Computed values

MACE-MPA-0 (machine-learned potential) predicts that GdGaO3 (space group Pm-3m) (remark: without LO-TO splitting) has a highest optical phonon frequency at Γ of 683 cm⁻¹.